First-principles data

Ir (iridium) (space group Fm-3m), (111) cleavage with Os replacing Ir atoms at the fracture plane, Os areal density 3.91 nm⁻², i.e. 1 per 4 in-plane primitive cells, uncharged cell, interlayer spacing 2.22 Å at the cut by r2SCAN (remark: not checked against measurements) → change in the work of rigid separation from the pure host value, per osmium atom 0.36 eV, ideal cleavage strength (rigid separation) 44.4 GPa, relative change in peak traction with respect to the pure crystal 4.5 %
Ru (ruthenium) (space group P6₃/mmc), (0001) cleavage with Os replacing Ru atoms at the fracture plane, Os areal density 3.95 nm⁻², i.e. 1 per 4 in-plane primitive cells, uncharged cell, interlayer spacing 2.13 Å at the cut by PBEsol on rescaled r2SCAN geometries (remark: not checked against measurements) → change in the work of rigid separation from the pure host value, per osmium atom 0.09 eV, rigid-block cohesive strength estimated at the separation of maximum traction in r2SCAN 42.9 GPa, relative change in peak traction compared with the pure crystal, estimated at the r2SCAN peak opening 1.8 %